{"formula": "pyrite-type CuS2", "case": "uniaxial ε_[111] = -3%, ε_⊥ = 0", "xc": "PET-OMat-S (machine-learned potential)", "strain energy [meV atom⁻¹]": 6.166, "uniaxial tensile stress (negative in compression) [GPa]": -4.027}
{"formula": "Ba2CrMnO6", "sg": "P-3m1", "case": "+2% biaxial strain in the (0001) plane", "xc": "PET-OMat-S (machine-learned potential)", "strain energy [meV atom⁻¹]": 6.504, "average of the two in-plane principal stresses (tension taken as positive) [GPa]": 3.578}
{"formula": "monoclinic GeSiN2O", "sg": "#8", "case": "(001) in-plane biaxial strain of -2.4%", "xc": "AM05", "strain energy [meV atom⁻¹]": 13.54, "average of the two in-plane principal stresses (tension taken as positive) [GPa]": -6.961}
{"formula": "Mg2Zn4SSe5", "sg": "P3m1", "case": "+0.8% biaxial strain in the (0001) plane", "xc": "PW91", "strain energy [meV atom⁻¹]": 0.858, "average of the two in-plane principal stresses (tension taken as positive) [GPa]": 0.814}
{"formula": "monoclinic ordered HgS0.5Se0.5", "sg": "#8", "case": "(010) in-plane biaxial strain of +0.8%", "xc": "Stillinger-Weber (force field)", "strain energy [meV atom⁻¹]": 0.946, "average of the two in-plane principal stresses (tension taken as positive) [GPa]": 0.711}
{"formula": "enargite (Cu3AsS4)", "case": "(001) in-plane biaxial strain of +0.5%", "xc": "PBE+D3(BJ)", "strain energy [meV atom⁻¹]": 0.455, "average of the two in-plane principal stresses (tension taken as positive) [GPa]": 0.809}
{"formula": "TiSiC2", "sg": "P3m1", "case": "+3% biaxial strain in the (0001) plane, other dimensions held", "xc": "MACE-MPA-0+D3(BJ) (machine-learned potential)", "strain energy [meV atom⁻¹]": 27.27, "average of the two in-plane principal stresses (tension taken as positive) [GPa]": 11.65}
{"formula": "triclinic PtSn3P2", "sg": "#1", "case": "(001) in-plane biaxial strain of -0.8%", "xc": "PET-MAD-S 1.6 (machine-learned potential)", "strain energy [meV atom⁻¹]": 1.333, "average of the two in-plane principal stresses (tension taken as positive) [GPa]": -1.114}
{"formula": "GeBiSbTe4", "case": "freestanding sheet, biaxial in-plane strain ε = -1%", "xc": "r2SCAN+rVV10", "remark": "doubtful: it includes the strain energy of another functional's geometry", "strain energy [meV atom⁻¹]": -2.023}
{"formula": "orthorhombic Li2MnSiO4", "sg": "#42", "case": "(100) biaxial strain, ε_∥ = +1%, ε_⊥ = 0", "xc": "MACE-MPA-0 (machine-learned potential)", "strain energy [meV atom⁻¹]": 1.277, "average of the two in-plane principal stresses (tension taken as positive) [GPa]": 1.855}
{"formula": "B27 TiSi", "case": "(001) in-plane biaxial strain of +1.2%", "xc": "PET-OMat-S (machine-learned potential)", "strain energy [meV atom⁻¹]": 4.046, "average of the two in-plane principal stresses (tension taken as positive) [GPa]": 3.541}
{"formula": "rhombohedral ZrTi2Nb2N5", "sg": "#160", "case": "uniaxial strain ∥ [0001]: -1.2%", "xc": "DFT (PBEsol)", "strain energy [meV atom⁻¹]": 1.366, "uniaxial tensile stress (negative in compression) [GPa]": -3.263}
{"formula": "orthorhombic W2C", "sg": "#60", "case": "uniaxial strain ∥ [001]: +2.4%", "xc": "PET-MAD-S 1.6 (machine-learned potential)", "strain energy [meV atom⁻¹]": 5.470, "uniaxial tensile stress (negative in compression) [GPa]": 6.065}
{"formula": "Zn2PCl", "sg": "P3m1", "case": "+3% biaxial strain in the (0001) plane, other dimensions held", "xc": "PBEsol+D3(BJ)", "strain energy [meV atom⁻¹]": 19.20, "average of the two in-plane principal stresses (tension taken as positive) [GPa]": 4.616}
{"formula": "rhombohedral YZnGaO4", "sg": "#160", "case": "(10-10) in-plane biaxial strain of -0.8%", "xc": "SevenNet-0 (machine-learned potential)", "strain energy [meV atom⁻¹]": 0.992, "average of the two in-plane principal stresses (tension taken as positive) [GPa]": -1.562}
{"formula": "HfPtSSe3", "case": "freestanding sheet, biaxial in-plane strain ε = +3%", "xc": "DFT (PBE)", "strain energy [meV atom⁻¹]": 16.64, "avg. in-plane σ_2D (tension > 0) [N/m]": 2.195}
{"formula": "rhombohedral InGaAl3N5", "sg": "#160", "case": "(0001) in-plane biaxial strain of +1%", "xc": "MACE-MPA-0 (machine-learned potential)", "strain energy [meV atom⁻¹]": 2.884, "average of the two in-plane principal stresses (tension taken as positive) [GPa]": 3.877}
{"formula": "monoclinic GeSi2N4", "sg": "#6", "case": "(001) in-plane biaxial strain of -2.4%", "xc": "PET-OMat-S (machine-learned potential)", "strain energy [meV atom⁻¹]": 16.63, "average of the two in-plane principal stresses (tension taken as positive) [GPa]": -10.04}
{"formula": "MoRu", "sg": "P-6m2", "case": "-1.2% biaxial strain in the (0001) plane", "xc": "MACE-MPA-0 (machine-learned potential)", "strain energy [meV atom⁻¹]": 5.648, "average of the two in-plane principal stresses (tension taken as positive) [GPa]": -5.231}
{"formula": "Ge3C", "sg": "C2/m", "case": "-1% biaxial strain in the (010) plane", "xc": "SevenNet-0 (machine-learned potential)", "strain energy [meV atom⁻¹]": 0.806, "average of the two in-plane principal stresses (tension taken as positive) [GPa]": -0.765}
{"formula": "NaMnH3", "sg": "Pm-3m", "case": "+1.5% biaxial strain in the (111) plane, other dimensions held", "xc": "HSE06 hybrid DFT", "remark": "not the ground state; doubtful: it includes the strain energy of another functional's geometry", "strain energy [meV atom⁻¹]": -7.171}
{"formula": "SbBN2", "sg": "R3m", "case": "-2.4% biaxial strain in the (0001) plane, other dimensions held", "xc": "DFT (PBEsol)", "remark": "doubtful", "strain energy [meV atom⁻¹]": 21.05}
{"formula": "hexagonal MnBi", "sg": "#194", "case": "(0001) in-plane biaxial strain of +1.2%", "xc": "DFT (PBEsol)", "remark": "doubtful", "strain energy [meV atom⁻¹]": 2.338}
{"formula": "In3As2Sb", "sg": "P1", "case": "+0.75% biaxial strain in the (010) plane", "xc": "PET-OMat-S+D3(BJ) (machine-learned potential)", "strain energy [meV atom⁻¹]": 0.941, "average of the two in-plane principal stresses (tension taken as positive) [GPa]": 0.659}
{"formula": "monoclinic MgBiSbSe4", "sg": "#12", "case": "uniaxial strain ∥ [100]: +1%", "xc": "DFT (PBE)", "strain energy [meV atom⁻¹]": 0.349, "uniaxial tensile stress (negative in compression) [GPa]": 0.411}
{"formula": "hexagonal Mn2CuCoGe2", "sg": "#187", "case": "uniaxial strain ∥ [1-100]: +0.8%", "xc": "MACE-MPA-0 (machine-learned potential)", "strain energy [meV atom⁻¹]": 0.450, "uniaxial tensile stress (negative in compression) [GPa]": 1.349}
{"formula": "Ag2CuSn", "sg": "Pmn21", "case": "+2.25% shear strain between [001] and [100]", "xc": "PET-OMAD-S (machine-learned potential)", "strain energy [meV atom⁻¹]": 1.002, "stress in shear [GPa]": 0.766}
{"formula": "PbSiC2", "sg": "P3m1", "case": "-1.5% biaxial strain in the (10-10) plane, other dimensions held", "xc": "PW91", "strain energy [meV atom⁻¹]": 7.120, "average of the two in-plane principal stresses (tension taken as positive) [GPa]": -5.412}
{"formula": "orthorhombic tridymite (SiO2)", "sg": "C2221", "case": "-1% biaxial strain in the (001) plane", "xc": "PBE+D3(BJ)", "strain energy [meV atom⁻¹]": 0.789, "average of the two in-plane principal stresses (tension taken as positive) [GPa]": -0.810}
{"formula": "monoclinic Mg10GeBi", "sg": "#5", "case": "(001) biaxial strain, ε_∥ = +2.4%, ε_⊥ = 0", "xc": "MACE-MPA-0 (machine-learned potential)", "strain energy [meV atom⁻¹]": 6.996, "average of the two in-plane principal stresses (tension taken as positive) [GPa]": 1.919}
{"formula": "SnGeC14", "sg": "P-4m2", "case": "+0.5% biaxial strain in the (001) plane", "xc": "r2SCAN meta-GGA", "strain energy [meV atom⁻¹]": 0.760, "average of the two in-plane principal stresses (tension taken as positive) [GPa]": 3.347}
{"formula": "CuPt-ordered In0.5Ga0.5Sb", "case": "(0001) in-plane biaxial strain of +2.4%", "xc": "PET-OMat-S (machine-learned potential)", "strain energy [meV atom⁻¹]": 9.605, "average of the two in-plane principal stresses (tension taken as positive) [GPa]": 1.851}